Q: What does DFT-HSE06 give for CsInSe2 (C2/c, No. 15)?
A: The calculated band gap E_g is 2.95 eV.
As measured, CsInSe2 (phase not stated) has a band gap of 2.81 eV.

Q: What does PET-OMat-S (machine-learned potential) give for Ga3AlP2N2 (Pmm2)?
A: The modulus of rigidity (Hill average) is 70.05 GPa, the isotropic Young's modulus in the Voigt–Reuss–Hill (VRH) scheme is 172.6 GPa, the highest Gamma-point phonon wavenumber of the calculated cell is 568.5 1/cm, the E_mix (ref. Ga3AlN4 and Ga3AlP4, both Pmm2) is 231.3 meV atom⁻¹, the Hill-averaged Poisson ratio is 0.232 and the H_V (empirical estimate) is 10.58 GPa.

Task: estimate the PET-OMat-S (machine-learned potential) result for B5P2AsSb2 (C2).
Answer: bulk modulus K 122 GPa

Task: estimate the DFT-r2SCAN result for Al2BiP (I-42d, No. 122) (ε_[001] = +1.5%, uniaxial).
Answer: a 5.883 angstrom, c lattice constant 11.85 angstrom, density 4.760 g/cc, mean nearest-neighbour distance 2.484 angstrom, shortest Bi–X distance (X in the first shell) 2.723 angstrom and longest Bi–neighbour distance in the first coordination sphere 2.723 angstrom

Task: estimate the SevenNet-0 (machine-learned potential) result for Ga2LaZn (P4/mmm, No. 123).
Answer: lowest ω_opt(Γ) (< 0 if imaginary) -63.79 1/cm

Task: estimate the DFT-r2SCAN result for LuSi (Cmcm, No. 63) (in the unit cell of ScSi).
Answer: DOS within ~0.2 eV of E_F 0.404 states/eV per atom, Fermi-surface average of v_F 5.472 10⁵ m/s, intraband plasma frequency ω_p (isotropic average) 4.432 eV and orientationally averaged ρλ figure of merit 15.03 10⁻¹⁶ Ω m²

Task: estimate the DFT-HSE06 result for AlGaIn2Sb4 (P3m1, No. 156).
Answer: lowest ω_opt(Γ) (< 0 if imaginary) 31.86 1/cm

Q: What does DFT-HSE06 give for Heusler ScCu2In (Fm-3m) (-1% biaxial strain in the (001) plane)?
A: The DOS within ~0.2 eV of E_F is 0.281 states/eV per atom, the Fermi-surface average of v_F is 7.362 10⁵ m/s, the E(ε) − E(0) is 1.337 meV atom⁻¹ and the average in-plane normal stress (+ tensile, − compressive) is -1.259 GPa.

Q: What does PET-OMat-S (machine-learned potential) give for Al4GeSiY2Zn2 (Amm2, No. 38)?
A: The modulus of rigidity (Hill average) is 21.86 GPa, the isotropic Young's modulus in the Voigt–Reuss–Hill (VRH) scheme is 59.92 GPa, the Hill-averaged Poisson ratio is 0.370, the polycrystalline longitudinal sound velocity is 4.795 km s⁻¹, the transverse sound velocity v_t of the polycrystalline aggregate is 2.175 km s⁻¹ and the θ_D from elastic constants is 275.6 K.

Task: estimate the DFT-PBEsol result for ferroelectric LiNbO3 (+1% equibiaxial strain in (0001)).
Answer: E(ε) − E(0) 1.399 meV atom⁻¹ and average in-plane normal stress (+ tensile, − compressive) 2.100 GPa

Task: estimate the DFT-PBEsol result for monoclinic N3Na.
Answer: heat of formation -0.18 eV per atom
When N3Na (R-3m) is measured, the formation enthalpy is 22 kJ/mol (298 K).

Q: What does DFT-HSE06 give for GaInS2Se (Cm, No. 8) (+2.25% equibiaxial strain in (001)) (remark: without LO-TO splitting)?
A: The maximum zone-center phonon frequency (no LO-TO splitting) is 326 1/cm.